DFT results

Crystal, Space group, Method, Minimum optical phonon frequency ω_min at the Γ point (imaginary modes negative) [cm⁻¹]
BaGaTaO5, "C2/c, no. 15", DFT (PBEsol), 54.95